Computed values

With r2SCAN+rVV10//rev-vdW-DF2, we obtain for the reaction HI* + O* → OH* + I* on Mo(111) (remark: the same calculation in rev-vdW-DF2 missed its lab check) an activation barrier from the separately adsorbed reactants of 0.41 eV. With PBEsol + dilute-defect thermodynamics with r2SCAN vibrations, we obtain for W substituting for Si and paired with an Si self-interstitial in W₅Si₃ (space group I4/mcm) (lowest such form found) (remark: not checked against measurements) a log10 of the equilibrium concentration per lattice site at 400 °C (stoichiometric crystal) of -35.6, a log10 of the equilibrium concentration per lattice site at 400 °C (0.2 at.% excess Si) of -37.8 and a log10 of the equilibrium concentration per lattice site at 400 °C (0.2 at.% excess W) of -34.4. With PBEsol (partly with r2SCAN force constants) + T-matrix and Boltzmann transport, we obtain for Ti replacing Al in wurtzite AlN (neutral, 1 unpaired electron, 1e20 defects/cm³, averaged over directions) (remark: the same calculation in r2SCAN missed its lab check; leaves out scattering by the defect's spin or reorientation; the force constants are rough; sensitive to a small gap between the defect's levels) a lattice thermal conductivity at 300 K (free paths limited by boundaries to 20 nm) of 29.2 W/(m K), a lattice thermal conductivity at 300 K (free paths limited by boundaries to 100 nm) of 61.1 W/(m K) and a lattice thermal conductivity at 300 K (free paths limited by boundaries to 1000 nm) of 96.8 W/(m K). With HSE06 on r2SCAN+rVV10 geometries, we obtain for a (110) superlattice composed of the perovskites SrTiO₃ and BaTiO₃ (3 and 1 cation planes in turn, stress-free, space group Pm) (remark: not checked against measurements) a computed band gap of 3.5 eV. Calculations on cesium adatom on freestanding polycrystalline-type graphene with a 21.8° tilt grain boundary of pentagon-heptagon (5-7) dislocations (where it lands) with r2SCAN+rVV10 (remark: the spin state depends on the k-mesh) yield a Hirshfeld moment of Cs of 0.00 μB and a net spin moment of 0.54 μB. With r2SCAN+rVV10, we obtain for tetragonal (P42/nmc) HfO₂ co-doped with Y on 12.5% and Ce on 6.25% of the cation sites, with compensating vacancies on 3.12% of the O sites (stress-free, one quasi-random Hf26Y4Ce2O62 cell) (remark: the tetragonal cell is distorted, and is tetragonal only on average) a volume per cation site of 33.89 Å³. With transition-state theory on r2SCAN+rVV10, we obtain for the etch step (*O)SiF3 + H2(g) → *OH + SiHF3(g) (H2 breaking the last Si-O back bond; once the site has reacted with 2 HF) on noncrystalline SiO₂ surface with 4.1 OH per 100 Å² (at the Si that starts bonded to F at 1.56, F at 1.57, F at 1.57 and O at 1.60 Å, whose 1.60 Å bond breaks, 1.45 nm² cell) (remark: this method missed its lab check on barriers; one patch of a glass that a learned potential made; one site of one small amorphous model; the surface is metastable, as it has a lower form) a log10 of the rate of crossing the barrier in s⁻¹ (from the gas at 1 Torr, per free site, 25 °C) of -36.3, a log10 of the rate of crossing the barrier in s⁻¹ (from the gas at 1 Torr, per free site, 250 °C) of -19.1 and a log10 of the rate of crossing the barrier in s⁻¹ (from the gas at 1 Torr, per free site, 600 °C) of -10.0. Calculations on an O atom (bonded to 1 In and 3 Zn; 3.32 Å from the defect) at interstitial H (charge +1; as a hydroxyl; nearest metals Zn at 2.2 Å, Zn at 2.3 Å, In at 2.4 Å, Zn at 2.8 Å and In at 2.9 Å) in a-In-Zn-O (cation ratio In:Zn = 1:1) with r2SCAN (remark: not checked against measurements; a learned potential made the glass; without the cell's charged background, about 0.2 eV higher per unit of positive charge; with the core hole its sign may differ) yield an initial-state O 1s binding-energy shift (relative to its element's mean in the defect-free film) of -0.01 eV and an initial-state O 1s binding-energy shift (relative to the same atom without the defect) of 0.15 eV. Calculations on the C-Ga pair (C_{Si}–Ga_{Si}) in Si-I (charge -1) with r2SCAN (remark: such values missed their lab check; one k-point can split like atoms by about 0.3 eV; the frozen core may make Si's shifts 10 to 20% too large) yield an initial-state Si 2p binding-energy shift from the perfect crystal (mean over 3 atoms 2.5 Å from the defect's centre) of 0.26 eV, an initial-state Si 2p binding-energy shift from the perfect crystal (mean over 3 atoms 3.1 Å from the defect's centre) of -0.64 eV, an initial-state Si 2p binding-energy shift from the perfect crystal (mean over 5 atoms 3.8 Å from the defect's centre) of -0.21 eV, an initial-state Si 2p binding-energy shift from the perfect crystal (mean over 5 atoms 4.1 Å from the defect's centre) of -0.38 eV and an initial-state Si 2p binding-energy shift from the perfect crystal (mean over 3 atoms 4.6 Å from the defect's centre) of -0.24 eV. With ωB97M-V/C-PCM//B3LYP-D4, we obtain for the reaction of the OH⁻ anion with Si(GeH₃)F₂–GeH₃ (model compound for SiGe) that cleaves the Si–Ge linkage in water (3 further explicit waters, etchant at 1 mol/L, associative path) (remark: this method missed its lab check; the change with temperature is unreliable; rough, as its top isn't a saddle; ωB97M-V's barriers for Ge and SiGe are far above those from measured etch rates) a log10 of the Eyring rate per bond in s⁻¹ (80 °C, 1 mol/L of etchant) of 5.6. With r2SCAN+rVV10, we obtain for the reaction N-H* + MoOF4 → N-MoOF3* + HF at a full inhibitor layer of acetylacetone (enol) (bound by Hacac + NH2* → C5H7O2* + NH3; 3.4 per nm²) on amorphous Si₃N₄ with 4.3×10¹⁴ cm⁻² NH₂ and 4.3×10¹⁴ cm⁻² NH (1.16 nm² cell) (remark: not checked against measurements; its edge-sharing tetrahedra may be unusually reactive; one patch of a glass that a learned potential made; the slab has a lower form) a reaction energy (from the separated reactants to the adsorbed products) of 0.33 eV and a reaction energy (from the separated reactants to the separated products) of 0.71 eV. Calculations on an O atom (bonded to 2 In and 1 Ga; to 3 In and 1 Ga without the defect; 2.81 Å from the defect) at interstitial H (charge -1; as a hydroxyl; nearest metals In at 2.6 Å, In at 2.6 Å, Ga at 2.6 Å, In at 3.0 Å and In at 3.1 Å) in amorphous indium gallium zinc oxide with an atomic ratio of In:Ga:Zn = 2:1:1 with r2SCAN (remark: not checked against measurements; a learned potential made the glass; it may ionize in a larger cell; metals trap two of the electrons, and in HSE06 such forms are almost never as stable as charge +1; includes a lasting rearrangement of the glass; without the cell's charged background, about 0.2 eV higher per unit of positive charge; with the core hole its sign may differ) yield an initial-state O 1s binding-energy shift (relative to its element's mean in the defect-free film) of -0.01 eV and an initial-state O 1s binding-energy shift (relative to the same atom without the defect) of -0.09 eV. Calculations on the Cl_O defect in amorphous InGaZnO₄ (at an O site originally bonded to Ga at 1.89 Å, Ga at 1.89 Å, In at 2.20 Å) with HSE06 (remark: a learned potential made the glass; not checked against measurements; one site in one model) yield a reaction energy of filling the O vacancy (negative if favourable) (from ½Cl2, charge 0 when empty and +1 when filled, Fermi level at the conduction band minimum) of -1.55 eV and a reaction energy of filling the O vacancy (negative if favourable) (from ½Cl2, charge +2 when empty and +1 when filled, Fermi level at the conduction band minimum) of -0.74 eV. With LC-ωPBE-D3(BJ)/SMD//B3LYP-D4, we obtain for the wet-etch step in which HF in water breaks the Si-N bond of the SiBN cluster model Si(NH₂)₃-NHBH₂ (3 further explicit waters, etchant at 1 mol/L, associative path) (remark: this method missed its lab check) a Gibbs energy of the product complex relative to the separated reactants (25 °C) of -90.4 kJ/mol. Calculations on an antiparallel bilayer of SnS2 sliding from AbC AcB to AbC BaC stacking (under a vertical pressure of 2 GPa, sites lettered from the bottom, anions in capitals) with LDA (remark: not checked against measurements) yield a lattice constant (fixed at the lone layer's) of 3.619 Å, a change in the electrostatic potential step (vacuum above minus below) of -104.5 mV, a switchable 2D polarization (half the magnitude of the change in the vertical dipole per area) of 0.462 pC/m, a sliding barrier of 43.97 meV per unit cell, a sliding barrier per area of 3.876 meV/Å² and a peak interlayer shear stress of 931 MPa. Calculations on Ru(CH3C(CH2)CC(CH2)CH3)(EtCp) adsorbed on Ru(10-11) with rev-vdW-DF2 (remark: some starts fell apart, so it may be short-lived) yield a net Bader charge on the adsorbate of -0.63 e, a work function change on adsorption (one adsorbate per 1.59 nm²) of -1.16 eV and a highest harmonic wavenumber of the adsorbate of 3145 cm-1.